| Crystal | Space group | System | Functional | Remark | Vertical emission energy if radiative (hole capture at charge 0) [eV] | Vertical photoionization energy (hole release from charge +1) [eV] |
|---|---|---|---|---|---|---|
| monoclinic HfO2 | P21/c | interstitial Co, net spin 2 μB at charge +1 and 1 μB at charge 0, in a metastable form at charge 0 | r2SCAN | the host also self-traps holes; such energies were too low in their lab check | 2.65 | 4.58 |